DFT results

## amorphous InGaZnO4 quenched at 270 K/ps, pristine, quenched model 2
r2SCAN ΔSCF results
remark: such values missed their lab check; a learned potential made the glass
shift of the mean ΔBE (O 1s − In 3d) from its value in crystalline In2O3: 0.19 eV
shift in the mean binding-energy separation (O 1s minus Ga 2p) with respect to crystalline β-Ga2O3: -0.40 eV
shift of the mean ΔBE (O 1s − Zn 2p) from its value in crystalline ZnO: -0.38 eV